DFT results

amorphous In-Ga-Zn oxide (In:Ga:Zn = 2:2:1), O atom (of a hydroxyl; neighbours Ga at 1.86 Å (which has 4 O), In at 2.31 Å (6 O), Zn at 2.39 Å (5 O); H at 0.973 Å; 0.97 Å from the defect) at interstitial H (charge +1; as a hydroxyl; nearest metals Ga at 2.4 Å, In at 2.5 Å, Zn at 2.8 Å, Ga at 2.9 Å and In at 3.4 Å), 1 eV broadening, energy scale calibrated to ZnO's measured peak
functional: r2SCAN with a full core hole
remark: such values missed their lab check; a learned potential made the glass
O K-edge absorption onset at a cross section of 0.25 Mb: 533.72 eV
center of mass of the O K-edge XAS spectrum between 528 and 548 eV: 539.50 eV
X-ray absorption peak energy E_p (O K edge, 1st of 3 peaks): 535.9 eV
O K-edge photoabsorption peak location (no. 2 of 3): 538.5 eV
E_peak (O K-edge absorption, peak 3 of 3): 541.2 eV

a-InGaZnO4 cooled at a rate of 270 × 10¹² K/s, O atom (neighbours Zn at 1.94 Å (which has 4 O), In at 2.05 Å (5 O), In at 2.06 Å (5 O)), defect-free, melt-quenched sample 2, broadened by 1 eV, energy scale aligned to the experimental peak of ZnO
functional: r2SCAN with a full core hole
remark: such values missed their lab check; a learned potential made the glass
O K-edge absorption onset at a cross section of 0.25 Mb: 531.09 eV
center of mass of the O K-edge XAS spectrum between 528 and 548 eV: 538.65 eV
X-ray absorption peak energy E_p (O K edge, 1st of 4 peaks): 533.1 eV
O K-edge photoabsorption peak location (no. 2 of 4): 536.3 eV
E_peak (O K-edge absorption, peak 3 of 4): 544.9 eV
O K-edge XANES peak energy (peak 4 of 4): 547.0 eV

amorphous In-Zn oxide (In:Zn = 1:1), O atom (neighbours Zn at 1.87 Å (which has 4 O), Zn at 2.01 Å (5 O), In at 2.18 Å (6 O), In at 2.18 Å (6 O)), defect-free, quenched sample 3, 1 eV broadening, energy scale calibrated to ZnO's measured peak
functional: r2SCAN with half a core hole
remark: such values missed their lab check; a learned potential made the glass
O K-edge absorption onset at a cross section of 0.25 Mb: 531.95 eV
center of mass of the O K-edge XAS spectrum between 528 and 548 eV: 538.63 eV
X-ray absorption peak energy E_p (O K edge, 1st of 2 peaks): 534.2 eV
O K-edge photoabsorption peak location (no. 2 of 2): 538.5 eV

amorphous In-Zn-O with In:Zn = 1:3, O atom (neighbours Zn at 2.00 Å (which has 5 O), In at 2.03 Å (5 O), In at 2.05 Å (4 O); 2.31 Å from the defect) at an O vacancy (charge +2; the missing O was bonded to 2 In and 2 Zn; nearest metals In at 2.1 Å, Zn at 2.6 Å, Zn at 2.6 Å, In at 2.7 Å and Zn at 3.2 Å), broadening width 1 eV, energies corrected to reproduce the experimental peak in ZnO
functional: r2SCAN with a full core hole
remark: such values missed their lab check; a learned potential made the glass; includes a lasting rearrangement of the glass
O K-edge absorption onset at a cross section of 0.25 Mb: 530.90 eV
center of mass of the O K-edge XAS spectrum between 528 and 548 eV: 538.43 eV
X-ray absorption peak energy E_p (O K edge, 1st of 4 peaks): 532.6 eV
O K-edge photoabsorption peak location (no. 2 of 4): 535.3 eV
E_peak (O K-edge absorption, peak 3 of 4): 538.6 eV
O K-edge XANES peak energy (peak 4 of 4): 547.2 eV